compound	space group	functional	remark	result
Sr2YSbO6	R-3	DFT-r2SCAN	-	occupation n_2p per O atom 5.1; occupied O 2p band centre relative to the VBM -1.57 eV
Ga2(TeO3)3·3H2O	R3c	r²SCAN + spin-orbit coupling	-	valence-band spin splitting Δv 3 meV; spin splitting ΔCB 11 meV
La4NbN5 (lanthanum niobium nitride)	I4	DFT-r2SCAN	-	400–700 nm absorption cross section per volume of a sphere in water in the small-particle limit 7.6 μm²/μm³; 700–1350 nm absorption cross section per volume of a sphere in water in the small-particle limit 19 μm²/μm³
Y2PtGe6 (yttrium platinum germanide)	Cmce	DFT-r2SCAN	-	electronic density of states at the Fermi level N(EF) 0.18 per eV per atom
MgCdP2O7	C2	DFT-r2SCAN	-	ΔEf -2.5 eV/atom
intermetallic SrLaPdAg	Amm2	DFT-r2SCAN	-	imaginary part of the interband dielectric function at 0.5 eV 52; imaginary part of the interband dielectric function at 0.75 eV 34; imaginary part of the interband dielectric function at 1 eV 24; imaginary part of the interband dielectric function at 1.25 eV 17; imaginary part of the interband dielectric function at 1.5 eV 14; imaginary part of the interband dielectric function at 2 eV 12
intermetallic Hf4Fe3Al16	P4/mmm	DFT-r2SCAN	-	electronic density of states at the Fermi level N(EF) 0.30 per eV per atom
intermetallic Ni5Ga3Sn2	Cmcm	DFT-r2SCAN	-	CIE 1976 lightness 73; CIELAB a* 0.00; yellowness (b*) 3; colour coordinate C* (CIELAB) 3
LaRh6Ge3Si	P-6m2	DFT-r2SCAN	-	product of resistivity and electron mean free path along the least favourable axis 23.0 ×10⁻¹⁶ Ω m²
MnGeO2Br	P2_1/m	r²SCAN+U+rVV10 shifted to the HSE06 gap	-	calculated absorption threshold measured from the band-gap energy 0.17 eV; threshold energy for direct absorption of 10 per micrometer 1.73 eV; theoretical maximum power conversion efficiency of a 0.5 μm thick solar cell from direct absorption 25.3 %
intermetallic Sc2Mg2Ni	I4/mmm	DFT-r2SCAN	-	⟨V_Bader⟩(Sc) 13.8 Å³; ⟨V_Bader⟩(Mg) 23.7 Å³; ⟨V_Bader⟩(Ni) 25.6 Å³
TlLaSe2 (thallium lanthanum selenide)	P6_3/mmc	r²SCAN+rVV10	-	ΔEf -1.6 eV/atom
intermetallic Zr4Ru5In	P4/mmm	DFT-r2SCAN	-	ΔEf -0.6 eV/atom
intermetallic YbCu4Al8	I4/mmm	DFT-r2SCAN	metallic, and in good metals electrons carry most of the heat	Pugh ratio (K/G) 1.47; P-wave velocity VP 6.19 km s⁻¹; transverse elastic wave velocity vt 3.70 km s⁻¹; average elastic wave velocity vm 4.09 km s⁻¹; θ_Debye 495 K; κ_min 1.2 W/m·K
intermetallic Pd3CuAg2	Cmmm	DFT-r2SCAN	-	CIE 1976 lightness 81; CIELAB a* 1; yellowness (b*) 7; colour coordinate C* (CIELAB) 7
NiV(PO4)2	P21/m	r²SCAN+U	-	volume per atom 11 Å^3/atom
Cu(BF4)F	P4/n	DFT-r2SCAN	-	ΔEf -2.5 eV/atom
Li2Ag2HgF6	C2/m	DFT-r2SCAN	-	ΔE_hull 68 meV atom⁻¹; cohesive energy 3.28 eV/atom; density ρ 6.24 g/cm^3; ΔEf with SOC -1.940 eV/atom
Cu2HgSnTe3S	Cm	GW (G0W0@HSE06)	-	VBM quasiparticle weight Z 0.73; Z_CBM 0.75
AgIn(SO4)2	C2/m	DFT-HSE06	-	calculated electronic band gap 4.3 eV
intermetallic Hf2MoGa	P4/mmm	DFT-r2SCAN	metallic, and in good metals electrons carry most of the heat	Pugh ratio (K/G) 2.23; P-wave velocity VP 4.37 km s⁻¹; transverse elastic wave velocity vt 2.32 km s⁻¹; average elastic wave velocity vm 2.59 km s⁻¹; θ_Debye 292 K; κ_min 0.72 W/m·K
layered perovskite LiLaTiO4	-	r²SCAN shifted to the HSE06 gap	-	refractive index at 589 nm (E ⊥ c) 2.10; refractive index n in the crystallographic c direction at λ = 589 nm 2.12
Hf4W2Al3C3 (hafnium tungsten aluminum carbide)	C2/c	DFT-r2SCAN	-	occupation n_5d per Hf atom 3.0; band center ε_5d − EF of occupied Hf states -3.27 eV; occupation n_5d per W atom 4.8; band center ε_5d − EF of occupied W states -3.39 eV; occupation n_3p per Al atom 2.2; band center ε_3p − EF of occupied Al states -3.19 eV
Ba2PdH4 (barium palladium hydride)	Pnma	DFT-r2SCAN	-	conduction-band density-of-states effective mass 2.0 m₀; conduction-band effective DOS at room temperature 7.2e+19 cm^-3; energy separation to the next conduction band 0.00 eV; mh 1.6 m₀; DOS effective mass m*_DOS (holes) 3.7 m₀; effective density of states in the valence band at room temperature 1.8e+20 cm^-3